DFT results

At the HSE level, a C vacancy with added 3 H near the interface of SiO2 on the polar faces of 4H-SiC (distance from interface 1 3.8 Å, within 4H-SiC, (0001) Si-face in contact with SiO2) (remark: one site in one model) shows a net spin magnetic moment in charge state +3 of 0.00 μ_B.